At the DFT (PBEsol) level, Ge1 O8 Si1 Zr2 in Pmmm, #47 (under biaxial strain of -1% in the (010) plane) shows a lattice parameter along the a axis of 2.992 Å, a cell length b of 6.533 Å, a c-axis length of 6.572 Å, a theoretical density of 5.315 g/cm3, a mean nearest-neighbor separation of 1.912 Å and a shortest center-to-vertex distance in the Zr coordination polyhedron of 1.983 Å.